Calculated properties

TM predicts that the (100) surface of ZrAg2 (I4/mmm) (8.8 Å film) has a near-Fermi-level density of states (DOS, window half-width ≈ 0.2 eV) of 0.719 states/eV per atom.
LDA gives the (100) surface of IrCo7Ni2 (C2/m) (12.5 Å film) a calculated bandgap of 0.00 eV.
r²SCAN predicts that the rhombohedral Ga4BAs4Sb(11-20) surface (R3m) (5.9 Å film) has an E_vac − E_VBM of 4.91 eV.
r2SCAN+SOC predicts that the monoclinic Hf2Mo3Si4(010) surface (P2_1/c) (10.0 Å film) has an electron work function of 3.79 eV.
LDA gives the tetragonal Au4Cu(101) surface (I4/mmm) (8.5 Å film) an electron work function of 5.30 eV.
vdW-DF2 gives the hexagonal Nb2CSi(11-20) surface (P6_3/mmc) (8.0 Å film) an electron work function of 4.34 eV.
HSE06 predicts that a phosphorus dopant on an oxygen site (P_O) (2-fold site) in α-vanadium pentoxide (10% P) has a net spin magnetization integrated over the cell of 1 Bohr magnetons and a maximum site-projected spin moment of 0.472 Bohr magnetons.
r2SCAN+SOC predicts that the hexagonal CdSnS2(11-20) surface (P6_3mc) (9.9 Å film) (remark: doubtful: it includes the strain energy of another functional's geometry) has a specific surface energy of 0.16 J m-2.
r2SCAN+SOC gives the cubic TiNb3(110) surface (Fm-3m) (4.6 Å film) a calculated bandgap of 0.00 eV.
PET-OMat-S (machine-learned potential) predicts that the tetragonal Nb5W2(100) surface (I4/mmm) (8.0 Å film) has a specific surface energy of 2.67 J m-2.
PBEsol predicts that monoclinic Cd6Zn4Se2Te5S3 (Pm) has a mean nearest-neighbour (NN) distance of tellurium for a coordination number of 4 of 2.711 Å and a mean nearest-neighbour (NN) distance of sulfur for a coordination number of 4 of 2.471 Å.
r²SCAN predicts that La2YSnN (P2/m) has a unit-cell edge length a of 4.825 Å, a lattice constant b of 5.114 Å and a length of lattice vector c of 5.113 Å.
HSE06 gives the (101) surface of Nb3B2 (P4/mbm) (4.3 Å film) a near-Fermi-level density of states (DOS, window half-width ≈ 0.2 eV) of 0.453 states/eV per atom.
r²SCAN predicts that a neutral hydrogen interstitial (H_i) in hexagonal RhCo3 (P6_3/mmc) (24-atom cell) has a greatest distance moved by any host atom of 0.043 Å.
PET-OMat-S (machine-learned potential) gives monoclinic CsRb3Cd2Pb2 (Pm) a formation enthalpy of -0.17 eV/atom.
mBEEF predicts that a neutral Zn vacancy (next to 12 Zn) in RhZn7 (Fm-3m) (32-atom cell) has a near-Fermi-level density of states (DOS, window half-width ≈ 0.4 eV) of 0.347 states/eV per atom.
BLYP predicts that the tetragonal CaMnFeSi2(100) surface (I-4m2) (5.8 Å film) has a magnetization M of 0.85 μB per atom.
PBEsol predicts that the rhombohedral MgMn2F6(0001) surface (R-3) (15.2 Å film) (remark: doubtful: the cell's symmetry or starting geometry may have kept it from a lower structure) has a calculated bandgap of 1.98 eV.
r²SCAN gives the neutral lithium vacancy (V_Li) in tetragonal FrLiWO4 (I-4) (28-atom cell) a mean outward NN displacement Δr around the defect of 0.279 Å and a greatest distance moved by any host atom of 0.397 Å.
LDA gives a neutral tellurium antisite on the gallium site (Te_Ga) (site 6 of 8) in triclinic Ga8TeSe5S2 (P1) (32-atom cell) (remark: doubtful: the moment doesn't fit the electron count, so bands are partly filled on this k-mesh) a net spin magnetization integrated over the cell of 0.558 Bohr magnetons and a maximum site-projected spin moment of 0.142 Bohr magnetons.
BLYP gives a tin dopant on an aluminum site (Sn_Al) (site 1 of 3) in orthorhombic TiAl2 (Cmmm) (1 in 24) (remark: doubtful: it includes the strain energy of another functional's geometry) a substitutional energy of 1.36 eV.
vdW-DF2 gives orthorhombic KTlInF7 (Amm2) (remark: doubtful: it includes the strain energy of another functional's geometry) a formation enthalpy of -2.44 eV/atom.
PBEsol gives the neutral niobium vacancy (V_Nb) (6-fold site) in a sheet of Nb2CSSe (35-atom cell) a near-Fermi-level density of states (DOS, window half-width ≈ 0.4 eV) of 0.338 states/eV per atom.
BEEF-vdW gives the (11-20) surface of Zr2TaSiC4 (P3m1) (8.5 Å film) an electron work function of 3.54 eV.